First-principles data

| crystal | case | theory | remark | result |
|---|---|---|---|---|
| 4H-carborundum | Cd dopant on a C site, 4H phase, C h-site, charge q = 0, 2 unpaired spins, isotropic average | PBEsol (partly with r2SCAN force constants) + T-matrix and Boltzmann transport | the same calculation in r2SCAN missed its lab check; leaves out scattering by the defect's spin or reorientation; from a small supercell, whose images affect the defect strongly | lattice thermal conductivity at 300 K for a defect concentration of 1 × 10¹⁷ cm⁻³ 421 W/m-K; k_L (300 K, defect conc. 1e18 cm⁻³) 396 W/m-K; κ_ph (T = 300 K, n_def = 1 × 10¹⁹ cm⁻³) 287 W/m-K; κ_ph (T = 300 K, N_def = 1 × 10²⁰ cm⁻³) 113 W/m-K |
| α-cristobalite SiO2(101) with 4.9 NH2 per nm² | etch step (*O)3Si(NH2) + HF(g) → (*O)3SiF + NH3(g) (HF replacing NH2, with a neighbouring group of the surface as the proton's relay), computational cell spanning 1.63 nm² in the surface plane | r2SCAN+rVV10 | the surface is metastable, as it has a lower form | shift in the out-of-plane dipole per cell relative to the pre-step surface (positive toward vacuum, after reaction and loss of any volatile product) -0.31 e Å |
| fluorinated monoclinic HfO2(-111), with 18.3 F per nm² | band of the Hf-F stretch of F bonded to two Hf (mixed with the antisymmetric Hf-F stretch of F bonded to three Hf; the higher in wavenumber of 2 such; 9 modes per cell), cell covering 1.3 square nanometres | DFT-PBEsol | not checked against measurements; rough, from few k-points | total in-plane IR intensity per cell (both components added) 590 km/mol |
| hydroxylated α-Al2O3(0001) with 15.3 bridging OH per nm² | reaction O-H* + O-Al(OH)2* → (O)2Al(OH)* + H2O (condensation; following O-H* + AlMe3 → O-AlMe2* + CH4 and then O-AlMe2* + H2O → O-AlMe(OH)* + CH4 and then O-AlMe(OH)* + H2O → O-Al(OH)2* + CH4; the grafted Al is bonded to one O and one OH of the surface), calculated in a cell of 1.37 square nanometers | RPBE//r2SCAN+rVV10 | not checked against measurements | E(separated products) − E(initial state) 0.39 eV; reaction energy to separated products at the most favourable site found -0.10 eV; ΔE_rxn to the adsorbed products, prior to product desorption 0.36 eV; desorption energy of the gas-phase product 0.03 eV |